{"formula": "single-layer SnS contacted by Ru(0001)", "xc": "r2SCAN+rVV10 with HSE06 band edges", "remark": "the sheet didn't stay whole; this method failed a lab check: a barrier's change between two contacts, against spectra", "electron barrier [eV]": 0.88, "hole barrier [eV]": 1.258}
{"formula": "single-layer InSe contacted by Ni(100)", "xc": "r2SCAN+rVV10 with HSE06 band edges", "remark": "the sheet didn't stay whole; this method failed a lab check: a barrier's change between two contacts, against spectra", "electron barrier [eV]": 0.506, "hole barrier [eV]": 1.906}
{"formula": "R-3m MoB2(10-14) on P21/c Ba2Bi2O5(100)", "xc": "r2SCAN+rVV10 with HSE06 band edges", "remark": "this method failed a lab check: a barrier's change between two metals on one substrate", "electron barrier [eV]": 0.74, "hole barrier [eV]": 1.99}
{"formula": "c-BN(110) contacted by Mo₃Ge", "xc": "r2SCAN with HSE06 band edges", "remark": "this method failed its lab check", "electron barrier [eV]": 3.20, "hole barrier [eV]": 2.59}
{"formula": "P42/nmc Nb4O5(100) on F-43m CdTe(110)", "xc": "r2SCAN+rVV10 with HSE06 band edges", "remark": "this method failed a lab check: a barrier's change between two metals on one substrate", "electron barrier [eV]": -0.11, "hole barrier [eV]": 1.40}
{"formula": "Sb(0001)/Y₂Si₂O₇(111) interface", "xc": "r2SCAN+rVV10 with HSE06 band edges", "electron barrier [eV]": 3.40}
{"formula": "film of Pd₃S(001) on La₂SiO₅(010)", "xc": "r2SCAN+rVV10 with HSE06 band edges", "remark": "this method failed a lab check: a barrier's change between two metals on one substrate", "electron barrier [eV]": 3.09, "hole barrier [eV]": 3.15}
{"formula": "CdSe(101̄0) contacted by Tm", "xc": "r2SCAN with HSE06 band edges", "remark": "this method failed a lab check: a barrier's change between two contacts on one III–V crystal; this method failed a lab check: a barrier's change between two nitrides or other such compounds on Si or Ge; 4f levels left out", "electron barrier [eV]": -0.55, "hole barrier [eV]": 1.97}
{"formula": "Si(001) contacted by PtSi, with Sr segregated at the interface", "xc": "r2SCAN with HSE06 band edges", "remark": "this method failed its lab check", "electron barrier [eV]": 0.46, "hole barrier [eV]": 0.66}
{"formula": "single-layer ZrSe₂ contacted by NbN(100)", "xc": "r2SCAN+rVV10 with HSE06 band edges", "remark": "this method failed a lab check: a barrier's change between two contacts, against spectra", "electron barrier [eV]": 0.22, "hole barrier [eV]": 0.822}
{"formula": "W(110)/zinc blende-structured BN(110) interface", "xc": "r2SCAN+rVV10 with HSE06 band edges", "electron barrier [eV]": 3.12}
{"formula": "I4/m Nb5Te4(110) on Pnnm InS(010)", "xc": "r2SCAN+rVV10 with HSE06 band edges", "remark": "this method failed a lab check: a barrier's change between two metals on one substrate", "electron barrier [eV]": 0.56, "hole barrier [eV]": 1.33}